Task: estimate the r2SCAN+rVV10//rev-vdW-DF2 result for the elementary step CH3C(CH2)(CH3)N* + * → CH3C(CH2)CH3* + N* on Al3Ta(110) with Al termination (remark: the same calculation in rev-vdW-DF2 missed its lab check).
Answer: E_TS − E_IS, with the adsorbed reactant as initial state 0.79 eV

Q: What does DFT (LDA) give for wurtzite AlN co-doped with Mg (8.33% of cation sites) and Zr (8.33% of cation sites) ((0001) film at -1% biaxial strain, one quasi-random Al40Mg4Zr4N48 cell, single domain) (remark: not checked against measurements)?
A: The piezoelectric constant e33 is 1.85 C m⁻², the piezoelectric constant e31 is -0.78 C m⁻², the piezoelectric constant e15 is -0.44 C m⁻² and the effective e31 of a clamped film is -1.50 C m⁻².

Task: estimate the PBEsol on rescaled r2SCAN geometries result for a free-standing [100] nanowire (d = 0.44 nm) of NbAs (I4_1md, #109) (3 atoms per repeat, as NbAs2, 300 K, current along the wire) (remark: not checked against measurements; very sensitive to the Fermi level).
Answer: ballistic Landauer conductance at μ − E_F = -0.2 eV 2.64 G₀, ballistic Landauer conductance at μ − E_F = -0.1 eV 2.19 G₀, ballistic Landauer conductance at μ − E_F = +0.1 eV 0.560 G₀ and ballistic Landauer conductance at μ − E_F = +0.2 eV 0.776 G₀

Task: estimate the RPBE on r2SCAN+rVV10 geometries result for an MFM capacitor at 0 V (ferroelectric: tetragonal P4mm PbTiO3 (001), both electrodes: Pt (001)) (17 cation planes thick, ending in PbO, fcc Pt strained to fit the film, abrupt single-domain model, with La in place of all the outermost cations at its top interface, at the top electrode) (remark: the same calculation in r2SCAN+rVV10 missed its lab check; carriers spilled into the film in r2SCAN+rVV10, so barriers and fields reflect a pinned band edge, not the interface; a band edge is near the Fermi level in r2SCAN+rVV10, so carriers may spill into the film; includes any change in the interface's bonding).
Answer: ferroelectric modulation of the electron barrier height (polarisation away from minus towards the electrode) 1.98 eV

Task: estimate the vdW-DF2 result for thiophene adsorbed on bare Mo(110) (coverage 0.89 per nm², reacted: its S on 2 Mo, 1 of its C on 3 Mo, 3 of its C on 1 Mo, 1 of its H on 1 Mo, rearranged, and in the adsorbate 1 S-C bond opened) (remark: the same calculation in r2SCAN+rVV10 missed its lab check; other products may be lower).
Answer: reactive adsorption energy from the gas (negative if exothermic) -2.66 eV

Q: What does PBE0-D3(BJ) give for gaseous MgMeCl?
A: The Mg-L bond length (L bound through C) is 2.066 Å, the Mg-L bond length (L bound through Cl) is 2.193 Å, the q_IAO of the central Mg is 1.47 e and the QTAIM charge on the central Mg is 1.61 e.

Q: What does RPBE//rev-vdW-DF2 give for the reaction Ir(EtCp)(cod)(g) + 27/8 HCHO(g) → Ir(s) + 21/8 cyclo[C(CHCH3)CHCHCHCH](g) + 27/8 H2O(g) (cod: 1,5-cyclooctadiene) (remark: this method missed its lab check, putting depositions too far uphill)?
A: The ΔE_el for the reaction is -1.97 eV, the Δ_rG at 200 °C, p_i = 1 bar for every gas is -3.49 eV, the Δ_rG at 300 °C, p_i = 1 bar for every gas is -3.81 eV and the Δ_rG at 400 °C, p_i = 1 bar for every gas is -4.13 eV.

Q: What does optB88-vdW//r2SCAN+rVV10 give for tris(dimethylamino)silane adsorbed on a-SiO2 with a surface OH coverage of 4.1 per nm² (1.45 nm² cell) (remark: not checked against measurements; one patch of a glass that a learned potential made; the slab has a lower form)?
A: The E_ads of the molecule (negative = bound) is -1.51 eV.

Task: estimate the rev-vdW-DF2 result for HF adsorbed on Si-terminated Mo3Si(110) (remark: this method missed its lab check).
Answer: ΔE_ads (negative for stable adsorption) -0.25 eV

Q: What does DFT (PBEsol) give for the fcc Cu Σ13 (431)[-111] symmetric tilt grain boundary containing O (one solute atom per 0.98 nm²) (remark: only its sign in r2SCAN was checked against measurements)?
A: The Rice-Wang change in work of separation per solute atom, solute left in its as-cleaved position (negative if embrittling) is -0.62 eV.

Q: What does ωB97M-V//ωB97X-D3(BJ) give for the gas-phase dissociative electron attachment e⁻ + SiH3(NHtBu) → SiH2(NHtBu) + H⁻ (remark: not checked against measurements)?
A: The thermochemical onset at 0 K is 3.09 eV.

Q: What does DFT (r2SCAN) give for Zn-substituted polar orthorhombic ZrO2 with Zn on 6.25% of cation sites and 3.12% of the O sites vacant to compensate it (stress-free, one quasi-random Zr30Zn2O62 cell, lowest unconstrained path found for polarization reversal in 32 formula units) (remark: not checked against measurements)?
A: The switching barrier E_b is 8.3 meV per formula unit.

Task: estimate the DFT (r2SCAN) result for the N_i defect in β-Ga2O3 (C2/m, #12) (charge +3) (remark: metastable, as the same atoms form a lower defect).
Answer: QTAIM charge of a single O atom 3.0 Å away from the defect centre -1.30 e, 2-atom average of the Ga net atomic charge (Bader) at 3.0 Å from the defect center 1.99 e, 2-atom average of the O net atomic charge (Bader) at 3.4 Å from the defect center -1.29 e, 2-atom average of the O net atomic charge (Bader) at 4.1 Å from the defect center -1.30 e and QTAIM charge of a single Ga atom 4.1 Å away from the defect centre 1.96 e

Q: What does r2SCAN with semicore states give for an O atom (bonded to 3 In and 1 Ga at 1.87 to 2.56 Å) in amorphous In-Ga oxide (In:Ga = 3:1) (defect-free, quenched sample 2) (remark: such values missed their lab check; a learned potential made the glass)?
A: The C_Q(¹⁷O) is 3.27 MHz.

Q: What does DFT (r2SCAN) give for an O atom (of a hydroxyl; neighbours Ga at 2.01 Å (which has 4 O), Zn at 2.09 Å (5 O), In at 2.23 Å (5 O); H at 0.975 Å; 0.98 Å from the defect) at an O vacancy holding two H (charge +2; as one H on metal and a hydroxyl; the missing O was bonded to 2 In, 1 Ga and 1 Zn; nearest metals Ga at 1.7 Å, Zn at 2.2 Å, In at 2.3 Å, In at 2.3 Å and In at 3.7 Å) in amorphous InGaZnO4 (cooled at 270 K/ps) (remark: such values missed their lab check; a learned potential made the glass)?
A: The C_Q(¹⁷O) is -5.82 MHz and the asymmetry parameter η of the electric field gradient tensor is 0.47.

Task: estimate the r2SCAN-D4//ωB97X-D3(BJ) result for dissociative electron attachment to gas-phase Bi(NH2)2 producing Bi(NH2)⁻ and NH2 (remark: not checked against measurements).
Answer: thermochemical onset at 0 K 0.93 eV